Calculated properties

Formula & Space group & Theory & net magnetization [Bohr magnetons per atom] \\
\hline
tetragonal LiMn$_{2}$InTe$_{4}$ & No. 121 & DFT-PBEsol & 0.00 \\